DFT results

| Compound | Space group | System | Method | Remark | Result |
|---|---|---|---|---|---|
| Nb2CSi | R-3m, No. 166 | - | PW91 | - | density of states N(E) averaged over approximately E_F ± 0.2 eV 0.675 states/eV per atom; average Fermi velocity 4.822 10⁵ m/s |
| BaFCl | F-43m, No. 216 | - | GGA-PBE | without LO-TO splitting | highest phonon wavenumber at q = 0 (without LO–TO splitting) 192 cm^-1 |
| ScGaAl2N4 | P-42m, No. 111 | - | rVV10 | - | hole conductivity effective mass (directional harmonic mean) 2.386 m₀ |
| LiAgCl2 | R3m, No. 160 | - | optB88-vdW | - | G_H 3.99 GPa; Young's modulus (Voigt–Reuss–Hill average) 11.37 GPa; c11 27.63 GPa; c12 19.24 GPa; c13 24.28 GPa |
| TiRuCN | R3m, No. 160 | - | PET-OMAD-S (machine-learned potential) | - | atomic volume 9.8 Å3/atom |
| Sn7SSe3Te3 | Cm, No. 8 | - | PET-OMat-S (machine-learned potential) | - | atomic volume 30.0 Å3/atom |
| Li2SbNbO6 | R-3, No. 148 | uniaxial strain ∥ [11-20]: -1% | GGA-PBEsol | - | atomic volume 10.4 Å3/atom |
| Ge4S2SeTe | Pm | +2% uniaxial strain along [100], other dimensions held | rev-vdW-DF2 | - | E_strained − E_unstrained 0.881 meV per atom; σ (uniaxial, tension positive) 0.645 GPa |
| NbSiC2 | P3m1, No. 156 | P3m1-ordered, unlike-pair fraction 12% | GGA-PBEsol | - | density of states N(E) averaged over approximately E_F ± 0.4 eV 0.246 states/eV per atom; E_rel (reference: P3m1 ordering, 25% unlike pairs) -44.08 meV per atom |
| SnSiO4 | Cmmm, No. 65 | -0.5% (010) biaxial strain | GW (G0W0@LDA) | - | theoretical min. direct gap 4.441 eV |
| CaCo2O4 | Pnma, No. 62 | uniaxial strain ∥ [100]: -0.5% | r²SCAN | doubtful | hole conductivity effective mass (directional harmonic mean) 6.847 m₀ |
| Bi2Te2S | - | sheet, biaxial strain ε_∥ = +1% | GLLB-SC | - | hole conductivity effective mass (directional harmonic mean) 0.393 m₀ |
| AgCu4NiSn2 | Amm2 | - | MACE-MPA-0 (machine-learned potential) | - | atomic volume 15.0 Å3/atom |
| InGa5N6 | Cm, No. 8 | +3% (001) biaxial strain | GFN1-xTB (tight binding) | - | E_strained − E_unstrained 11.70 meV per atom; average in-plane stress (σ_xx + σ_yy)/2 (tensile > 0) 4.433 GPa |
| HfTa2 | Fd-3m, No. 227 | lattice parameters set to HfV2 values | revPBE | without LO-TO splitting | highest phonon wavenumber at q = 0 (without LO–TO splitting) 317 cm^-1 |
| LuCuPF | R3m, No. 160 | - | PET-MAD-S 1.6 (machine-learned potential) | without LO-TO splitting | highest phonon wavenumber at q = 0 (without LO–TO splitting) 344 cm^-1 |